DFT results

Within r2SCAN+rVV10, NaBaIr<sub>4</sub>As<sub>4</sub> [#65] is found to have a highest plasma frequency of any direction of 3.56 eV and a difference between the highest and the lowest plasma frequency of 0.47 eV.
TbZrSb [#139] was studied in r2SCAN+rVV10, where its volume equals 25.2 Å³/atom.